Simulation summary

Hg4Se2Te3Zn (Imm2, orthorhombic), neutral selenium self-interstitial, vs. pure elements, 30 atoms/cell by HSE06 (remark: doubtful: it includes the strain energy of another functional's geometry) → defect formation energy 1.20 eV
KLi2Sb (Pmmn) by HISS+SOC → calculated band gap 1.67 eV
Ti5In2 (C2/m), Ga substituting for In, 1 in 8 by HSE06 → substitution energy -0.60 eV
CdI2-type silicon disulfide, nanosheet, 2-layer by rMS-RPBEl → mean electron mass 0.27 electron masses
AuSiY (P63mc, hexagonal), (11-20) facet, t_film = 4.3 Å by HSE06 → ionization potential 4.44 eV
N4SiSnZn2 (Pmn21, orthorhombic) by HSE06 → calculated band gap 2.59 eV
Na2TlAs (P21/m), (010) surface, 11.3 Å film by LDA → ionization potential 3.37 eV
Ba2O9V3 (P21, monoclinic), rhodium-for-vanadium substitution (site 2 of 3), substituted fraction x = 1/6 by r2SCAN → net spin moment of the cell 2 μB, largest spin moment on one atom 0.695 μB
Hf2Ni (I4/mcm, tetragonal), (101) facet, t_film = 10.0 Å by r2SCAN → calculated band gap 0.00 eV [measured: bulk Hf2Ni (C16, I4/mcm): band gap 0 eV (a metal, no gap)]
IrPTe (Pca21, orthorhombic) by MS1 → calculated widest gap near the Fermi level 0.905 eV, calculated gap between filled and empty levels 0.905 eV
WPt5Cu4 (P4/mmm), (110) surface, 7.8 Å film by PET-OMat-S (machine-learned potential) → surface energy 1.95 J/m²
Al5P4Sb (Cm, monoclinic), (010) facet, t_film = 5.9 Å by r2SCAN+SOC (remark: doubtful: it includes the strain energy of another functional's geometry) → surface energy 0.95 J/m²
AgCaLaY (P4mm, tetragonal), (110) facet, t_film = 7.7 Å by r2SCAN+D3(BJ)-ATM → surface energy 0.83 J/m²
Cu6GaZn (P-6m2, hexagonal) by AM05 → density of states within about 0.4 eV of the Fermi level 0.292 states/eV per atom
AsIn7N3P3 (Cm, monoclinic), lead-for-indium substitution (site 3 of 7), substituted fraction x = 1/14 by PBEsol (remark: doubtful: it relaxed to a cell whose proportions differ from the given one's by over 8%) → density of states within about 0.4 eV of the Fermi level 0.138 states/eV per atom
HfN5Ti2Zr2 (I4mm, tetragonal), neutral titanium on the zirconium site (site 2 of 2), supercell of 50 atoms by PBEsol → density of states within about 0.4 eV of the Fermi level 0.397 states/eV per atom